Simulation summary

DFT-HSE06 gives ZnNiP4O12 (C2/c, #15) a calculated lowest direct bandgap of 6.15 eV.
r2SCAN+rVV10 gives Fr2NaDyI6 (Fm-3m, #225) a ΔE(VB1–VB2) of 0.00 eV.
DFT-r2SCAN gives pyrochlore Gd2Zr2O7 a Gd 5d orbital occupancy per atom of 1.1, a DOS-weighted average of E − E_VBM over occupied Gd 5d states of -2.59 eV, a Gd 4f orbital occupancy per atom of 7.1, a DOS-weighted average of E − E_VBM over occupied Gd 4f states of -2.63 eV, a Zr 4d orbital occupancy per atom of 1.7 and a DOS-weighted average of E − E_VBM over occupied Zr 4d states of -3.09 eV.
r2SCAN + spin-orbit coupling predicts that KAg2GaF6 (P2_1/c, #14) has a magnitude of the valence-band spin splitting of 0.00 meV, a spin-splitting parameter α of the valence band of 0.00 eV Å, a conduction-band spin splitting of 0.00 meV and a spin-splitting coefficient αCB of 0.00 eV Å.
r2SCAN+rVV10 gives the 151Eu Mössbauer spectrum of BaEuI4 (C2/c) an isomer shift (IS) at the Eu site relative to EuF3 of -13.6 mm/s, an eQV_zz(Eu) of -6.01 mm/s, an electric field gradient (EFG) Vzz at europium nuclei of -4.79 ×10²¹ V/m² and an EFG asymmetry parameter η at the Eu site of 0.36.
DFT-r2SCAN predicts that Nb2PtAl (P4/mmm, #123) has an atomic volume of 16.3 Å^3/atom.
r2SCAN+rVV10 shifted to the HSE06 gap predicts that C8H5FeNO2S (P-1) has a direct-transition absorption onset at α = 1 × 10⁴ cm⁻¹ of 4.10 eV, a calculated onset energy in excess of the band gap Eg of 0.07 eV, a direct-transition absorption onset at α = 10 × 10⁴ cm⁻¹ of 4.75 eV, a direct absorption coefficient at 589 nm of 0.00 per μm and an ideal solar cell efficiency for a 0.5 μm thick absorber with direct absorption only of 0.0 %.
r2SCAN+rVV10 gives Ta2OTe4Br10 (P-1, #2) a conduction-band effective mass of 1.70 m_e.
r2SCAN+rVV10 predicts that AgSn2GeTe4 (P2/m, #10) has an Ag 4d PDOS at EF (states/eV/Ag atom) of 0.077, a Sn 5s PDOS at EF (states/eV/Sn atom) of 0.17, a Sn 5p PDOS at EF (states/eV/Sn atom) of 0.083, a Ge 4s PDOS at EF (states/eV/Ge atom) of 0.057, a Ge 4p PDOS at EF (states/eV/Ge atom) of 0.11 and a Te 5s PDOS at EF (states/eV/Te atom) of 0.011.
r2SCAN+rVV10 gives Rb2UTe2Se (C2/m) a calculated energy band gap of 0.35 eV.
r2SCAN+U predicts that Np2ClF6 (Immm) has an imaginary part of the interband dielectric function at 3 eV of 0.16 and an imaginary part of the interband dielectric function at 5 eV of 0.76.
DFT-r2SCAN predicts that Y2Co5Ge4 (Fmmm, #69) has a Drude plasma frequency of 2.28 eV, a √⟨v_F²⟩ of 2.79 ×10⁵ m/s, a ρλ of 28.2 ×10⁻¹⁶ Ω m², a minimum plasma energy ħω_p of 1.94 eV, a max. plasma freq. of 2.64 eV and a ρ0λ along the best axis of 24.7 ×10⁻¹⁶ Ω m².
DFT-r2SCAN gives VPd2Pt6 (C2/m, #12) an electronic DOS at the Fermi energy of 1.07 per eV per atom.
DFT-r2SCAN predicts that Ca3Pt7B2 (R-3m) has a Drude plasma frequency of 3.05 eV, a √⟨v_F²⟩ of 5.58 ×10⁵ m/s, a ρλ of 31.8 ×10⁻¹⁶ Ω m², a minimum plasma energy ħω_p of 2.60 eV, a max. plasma freq. of 3.80 eV and a ρ0λ along the best axis of 22.4 ×10⁻¹⁶ Ω m².
r2SCAN+rVV10 gives Cs2TiTe2Se (P-1, #2) a hole effective mass along a direction 11° from [11−1] of 1.8 m_e, a hole effective mass along a direction 12° from [011] of 3.4 m_e and a mh* (27° from a*) of 4.8 m_e.
DFT-r2SCAN gives Au2ZrSn (P4/mmm) an electronic DOS at the Fermi energy of 0.56 per eV per atom.
DFT-r2SCAN gives Y4ZnAl3 (P4/mmm, #123) a resistivity–mean free path product along the worst axis of 27.9 ×10⁻¹⁶ Ω m².
DFT-r2SCAN gives AgAu4ZnAl2 (R-3m, #166) an unscreened plasma energy of the conduction electrons of 8.56 eV, a minimum unscreened ħω_p over polarizations of 8.29 eV, an energy of the lowest plasmon mode of 14.91 eV, a localized surface plasmon resonance quality factor −ε1/ε2 at 633 nm of 0.69, a total solar absorptance of an opaque surface of 22 % and a light transmittance τv of a 10 nm layer of 21 %.
DFT-r2SCAN gives La2PtZn4Ge3 (P-4m2) an electric field gradient (EFG) Vzz at lanthanum nuclei of -5.98 ×10²¹ V/m², an EFG asymmetry parameter η at the La site of 0.25, a magnitude of e²qQ/h at the La site of 29.8 MHz and a highest La NQR frequency of 6.34 MHz.
r2SCAN+rVV10 predicts that Ba3Si (Pnma, #62) has an electric field gradient (EFG) Vzz at silicon nuclei of -1.15 ×10²¹ V/m² and an EFG asymmetry parameter η at the Si site of 0.92.
DFT-r2SCAN predicts that Ca4Pd3Si (Pmm2, #25) has an unscreened plasma energy of the conduction electrons of 3.34 eV, a minimum unscreened ħω_p over polarizations of 1.52 eV, an energy of the lowest plasmon mode of 7.91 eV, a localized surface plasmon resonance quality factor −ε1/ε2 at 633 nm of 0.24, a total solar absorptance of an opaque surface of 44 % and a light transmittance τv of a 10 nm layer of 38 %.
DFT-r2SCAN gives La5Cu2Au5 (C2/m, #12) a L* of 81, an a* value of 0.00, a CIELAB b* (+ yellow, − blue) of 15 and a metric chroma C*ab of 15.
DFT-r2SCAN gives Hf6RuZn (I4/mmm) a resistivity–mean free path product along the worst axis of 22.0 ×10⁻¹⁶ Ω m².
DFT-r2SCAN gives Sc4Ru3Ge (R-3m, #166) an imaginary part of the interband dielectric function at 0.5 eV of 64, an imaginary part of the interband dielectric function at 0.75 eV of 52, an imaginary part of the interband dielectric function at 1 eV of 44, an imaginary part of the interband dielectric function at 1.25 eV of 29, an imaginary part of the interband dielectric function at 1.5 eV of 22 and an imaginary part of the interband dielectric function at 2 eV of 14.